Calculated properties

Task: estimate the HSE06 result for an added C atom (bonded to 1 C at 1.31 Å and 2 Si at 1.83 to 1.84 Å; 6.8 Å into the 4H-SiC from the interface at the Si face (0001) of 4H-SiC) at interstitial C (charge +1; spin moment 1 μB; 6.8 Å into the 4H-SiC from the interface at the Si face (0001) of 4H-SiC) in a stack of SiO2/4H-SiC (polar faces) (remark: one small model of the interface).
Answer: ground-state intrinsic atomic orbital charge q_IAO of C -0.44 e